DFT results

[transition-state theory on rev-vdW-DF2//r²SCAN+rVV10] amorphous SiO2 surface with an OH density of 4.1 nm⁻², reaction O-H* + MoOCl4 → O-MoOCl3* + HCl at a full inhibitor layer of acetic acid (bound by AcOH + OH* → C2H3O2* + H2O; 3.4 per nm²), less one molecule per cell,, 1.45 nm² supercell, gas pressure 10 Pa (remark: not checked against measurements; one patch of a glass that a learned potential made; the slab has a lower form; with estimated vibrations): log10 of the net rate per site in s⁻¹ at 250 °C, for this reaction in the absence of competing ones = -3.0, log10 of the net rate per site in s⁻¹ at 400 °C, for this reaction in the absence of competing ones = -2.4, log10 of the net rate per site in s⁻¹ at 550 °C, for this reaction in the absence of competing ones = -2.0
[transition-state theory on rev-vdW-DF2//r²SCAN+rVV10] amorphous HfO2 surface with an OH density of 6.7 nm⁻², reaction [C5H7O2]* + HfCp(NMe2)3 → NMe2* + [C5H7O2]Hf(C5H5)(NMe2)2* (HfCp(NMe2)3 = (cyclopentadienyl)tris(dimethylamido)hafnium) at a full inhibitor layer of acetylacetone (enol) (bound by Hacac + OH* → C5H7O2* + H2O; 3.3 per nm²), less one molecule per cell,, 1.19 nm² supercell, gas pressure 10 Pa (remark: not checked against measurements; a higher saddle may lie on the way; from a constrained structure, not a true saddle; one patch of a glass that a learned potential made; other bonds change too; with estimated vibrations): log10 of the net rate per site in s⁻¹ at 150 °C, for this reaction in the absence of competing ones = -30.9, log10 of the net rate per site in s⁻¹ at 250 °C, for this reaction in the absence of competing ones = -25.9, log10 of the net rate per site in s⁻¹ at 350 °C, for this reaction in the absence of competing ones = -22.5
[transition-state theory on optB88-vdW//r²SCAN+rVV10] bare Ru(0001), reaction SiMe3(NMe2) → C5H14NSi* + H* (by C-H scission; SiMe3(NMe2) = (dimethylamino)trimethylsilane), 1.01 nm² cell, gas at 10 Pa (remark: r2SCAN+rVV10 missed its lab check on sticking probabilities; assumes that the H is carried off): log10 of the net rate per site in s⁻¹ at 150 °C, for this reaction in the absence of competing ones = 4.4, log10 of the net rate per site in s⁻¹ at 250 °C, for this reaction in the absence of competing ones = 4.2, log10 of the net rate per site in s⁻¹ at 350 °C, for this reaction in the absence of competing ones = 3.7, log10 of the net rate per site in s⁻¹ at 450 °C, for this reaction in the absence of competing ones = 2.9
[transition-state theory on rev-vdW-DF2//r²SCAN+rVV10] amorphous Al2O3 surface with an OH density of 7.2 nm⁻², reaction O-H* + HfI4 → O-HfI3* + HI, 1.11 nm² supercell, gas pressure 10 Pa (remark: this method missed its lab check on sticking probabilities; a higher saddle may lie on the way; a lower path may exist; includes a surface proton's move; one patch of a glass that a learned potential made; other bonds change too; the slab has a lower form): log10 of the net rate per site in s⁻¹ at 150 °C, for this reaction in the absence of competing ones = 3.6, log10 of the net rate per site in s⁻¹ at 250 °C, for this reaction in the absence of competing ones = 3.9, log10 of the net rate per site in s⁻¹ at 350 °C, for this reaction in the absence of competing ones = 3.9, log10 of the net rate per site in s⁻¹ at 450 °C, for this reaction in the absence of competing ones = 3.9